{"compound": "8-formula-unit CaTiO3 perovskite supercell with 6 Pb substituted for Ca", "system": "single quasirandom supercell optimized at zero stress, Pmm2, pseudocubic axes ordered a ≤ b ≤ c", "method": "r2SCAN+rVV10", "remark": "this method missed its lab check; functionals give different forms of the perovskite cell; the cell is polar, so this may be a frozen ferroelectric's response", "soft-mode frequency along a [cm-1]": 73, "soft-mode frequency along b [cm-1]": 93, "soft-mode frequency along c [cm-1]": 132, "soft-mode share of the ionic permittivity along a": 0.12, "soft-mode share of the ionic permittivity along b": 0.25, "soft-mode share of the ionic permittivity along c": 0.12}
{"compound": "rock-salt MgO with 4 Cd for Mg in 16 formula units", "system": "one quasi-random cell, stress-free, space group P1, pseudocubic axes a ≤ b ≤ c", "method": "r2SCAN+rVV10", "remark": "this method missed its lab check", "soft-mode frequency along a [cm-1]": 466, "soft-mode frequency along b [cm-1]": 160, "soft-mode frequency along c [cm-1]": 271, "soft-mode share of the ionic permittivity along a": 0.09, "soft-mode share of the ionic permittivity along b": 0.12, "soft-mode share of the ionic permittivity along c": 0.22}
{"compound": "In-substituted CaTiO3 perovskite (2 In replacing Ti, 1 O vacancy, 8-f.u. cell)", "system": "most favorable arrangement found, cell and ions relaxed, space group P1, referred to pseudo-cubic axes a ≤ b ≤ c", "method": "r2SCAN+rVV10", "remark": "this method missed its lab check; the cell is polar, so this may be a frozen ferroelectric's response", "soft-mode frequency along a [cm-1]": 98, "soft-mode frequency along b [cm-1]": 95, "soft-mode frequency along c [cm-1]": 80, "soft-mode share of the ionic permittivity along a": 0.19, "soft-mode share of the ionic permittivity along b": 0.15, "soft-mode share of the ionic permittivity along c": 0.14}
{"compound": "perovskite BaTiO3 with 6 La for Ba and 6 Al for Ti in 8 formula units", "system": "one quasi-random cell, stress-free, space group Ama2, pseudocubic axes a ≤ b ≤ c", "method": "LDA", "remark": "the same calculation in r2SCAN+rVV10 missed its lab check", "soft-mode frequency along a [cm-1]": 168, "soft-mode frequency along b [cm-1]": 173, "soft-mode frequency along c [cm-1]": 173, "soft-mode share of the ionic permittivity along a": 0.45, "soft-mode share of the ionic permittivity along b": 0.24, "soft-mode share of the ionic permittivity along c": 0.24}
{"compound": "BaTiO3 (perovskite, 8 f.u.) with 1 La-for-Ba and 1 Li-for-Ba substitutions", "system": "zero-stress geometry in P4mm, lowest-energy atomic arrangement found, axes chosen so that a_pc ≤ b_pc ≤ c_pc", "method": "PBEsol", "remark": "the same calculation in r2SCAN+rVV10 missed its lab check; the cell is polar, so this may be a frozen ferroelectric's response", "soft-mode frequency along a [cm-1]": 38, "soft-mode frequency along b [cm-1]": 38, "soft-mode frequency along c [cm-1]": 72, "soft-mode share of the ionic permittivity along a": 0.92, "soft-mode share of the ionic permittivity along b": 0.92, "soft-mode share of the ionic permittivity along c": 0.25}
{"compound": "perovskite SrTiO3 with 4 Ca for Sr and 4 Hf for Ti in 8 formula units", "system": "one quasi-random cell, stress-free, space group P1, pseudocubic axes a ≤ b ≤ c", "method": "LDA", "remark": "the same calculation in r2SCAN+rVV10 missed its lab check; the perovskite cell's tilts and polarity may come from its cation order; the cell is polar, so this may be a frozen ferroelectric's response; omits the quantum motion that keeps real SrTiO3 non-polar", "soft-mode frequency along a [cm-1]": 78, "soft-mode frequency along b [cm-1]": 66, "soft-mode frequency along c [cm-1]": 83, "soft-mode share of the ionic permittivity along a": 0.15, "soft-mode share of the ionic permittivity along b": 0.10, "soft-mode share of the ionic permittivity along c": 0.06}
{"compound": "Zr-doped Sr5Ti4O13 (Ruddlesden-Popper phase, 2 Ti replaced per 2 formula units)", "system": "lowest arrangement found, stress-free, space group Cc, the ideal Ruddlesden-Popper cell's axes a ≤ b", "method": "LDA", "remark": "the same calculation in r2SCAN+rVV10 missed its lab check; the cell is polar, so this may be a frozen ferroelectric's response", "soft-mode frequency along a [cm-1]": 89, "soft-mode frequency along b [cm-1]": 89, "soft-mode frequency along c [cm-1]": 232, "soft-mode share of the ionic permittivity along a": 0.15, "soft-mode share of the ionic permittivity along b": 0.15, "soft-mode share of the ionic permittivity along c": 0.29}
{"compound": "(Al, Li)-codoped rock-salt MgO (1 Al and 1 Li replacing Mg, 16 formula units)", "system": "zero-stress geometry in I4/mmm, lowest-energy atomic arrangement found, axes chosen so that a_pc ≤ b_pc ≤ c_pc", "method": "PBEsol", "remark": "the same calculation in r2SCAN+rVV10 missed its lab check", "soft-mode frequency along a [cm-1]": 364, "soft-mode frequency along b [cm-1]": 364, "soft-mode frequency along c [cm-1]": 214, "soft-mode share of the ionic permittivity along a": 0.26, "soft-mode share of the ionic permittivity along b": 0.26, "soft-mode share of the ionic permittivity along c": 0.18}
{"compound": "rutile-type TiO2–SiO2 superlattice with (101) interfaces", "system": "3/1 cation-layer period, stress-free, P21/c symmetry, axes of the parent rutile cell", "method": "r2SCAN+rVV10", "remark": "this method missed its lab check; undoped rutile TiO2 comes out much too soft", "soft-mode frequency along a [cm-1]": 114, "soft-mode frequency along b [cm-1]": 66, "soft-mode frequency along c [cm-1]": 82, "soft-mode share of the ionic permittivity along a": 0.59, "soft-mode share of the ionic permittivity along b": 0.37, "soft-mode share of the ionic permittivity along c": 0.36}
{"compound": "CaTiO3 (perovskite, 8 f.u.) with 1 Zn-for-Ti and 2 Ta-for-Ti substitutions", "system": "most favorable arrangement found, cell and ions relaxed, space group P1, referred to pseudo-cubic axes a ≤ b ≤ c", "method": "r2SCAN+rVV10", "remark": "this method missed its lab check; the cell is polar, so this may be a frozen ferroelectric's response", "soft-mode frequency along a [cm-1]": 79, "soft-mode frequency along b [cm-1]": 74, "soft-mode frequency along c [cm-1]": 133, "soft-mode share of the ionic permittivity along a": 0.22, "soft-mode share of the ionic permittivity along b": 0.57, "soft-mode share of the ionic permittivity along c": 0.09}
{"compound": "rutile-type TiO2–HfO2 superlattice with (101) interfaces", "system": "3/1 cation-layer period, stress-free, P21/c symmetry, axes of the parent rutile cell", "method": "LDA", "remark": "the same calculation in r2SCAN+rVV10 missed its lab check; the rutile cell can't hold a distortion that may lower it; functionals disagree on whether it's polar; undoped rutile TiO2 comes out much too soft", "soft-mode frequency along a [cm-1]": 60, "soft-mode frequency along b [cm-1]": 56, "soft-mode frequency along c [cm-1]": 60, "soft-mode share of the ionic permittivity along a": 0.16, "soft-mode share of the ionic permittivity along b": 0.32, "soft-mode share of the ionic permittivity along c": 0.42}
{"compound": "a (001) superlattice of perovskite SrTiO3 and SrHfO3", "system": "2 and 2 cation planes in turn, stress-free, space group Pmc21, pseudocubic axes a ≤ b", "method": "LDA", "remark": "the same calculation in r2SCAN+rVV10 missed its lab check; the cell is polar, so this may be a frozen ferroelectric's response; omits the quantum motion that keeps real SrTiO3 non-polar", "soft-mode frequency along a [cm-1]": 172, "soft-mode frequency along b [cm-1]": 172, "soft-mode frequency along c [cm-1]": 112, "soft-mode share of the ionic permittivity along a": 0.10, "soft-mode share of the ionic permittivity along b": 0.10, "soft-mode share of the ionic permittivity along c": 0.15}